Task: estimate the HSE06-D3(BJ)//r2SCAN+rVV10 result for the reaction [C4H7O2]* + Mo(CO)6 → [C4H7O2]Mo(CO)5* + CO at a full inhibitor layer of butanoic acid (bound by nPrCOOH + OH* → C4H7O2* + H2O; 3.4 per nm²), less one molecule per cell, on amorphous SiO2 film surface with an areal OH density of 4.1/nm² (1.45 nm² supercell) (remark: not checked against measurements; a higher saddle may lie on the way; an unconfirmed saddle; one patch of a glass that a learned potential made; the slab has a lower form).
Answer: transition-state energy (relative to the separated reactants) 0.56 eV and activation barrier (from the adsorbed state) 1.32 eV

Task: estimate the ωB97M-V//r2SCAN+rVV10 result for the reaction N-[C4H8O]* + Ru(EtCp)2 → N-Ru(EtCp)* + [C4H8O]EtCp* (Ru(EtCp)2 = bis(ethylcyclopentadienyl)ruthenium) at a full inhibitor layer of butanal (bound by butanal → C4H8O*; 0.9 per nm²) on a-Si3N4 with an areal density of 4.3 per nm² for NH2 and 4.3 per nm² for NH (1.16 nm² supercell) (remark: not checked against measurements; a structure isn't fully relaxed; from a constrained structure, not a true saddle; its edge-sharing tetrahedra may be unusually reactive; one patch of a glass that a learned potential made; the slab has a lower form).
Answer: transition-state energy (relative to the separated reactants) 5.22 eV and activation barrier (from the adsorbed state) 6.42 eV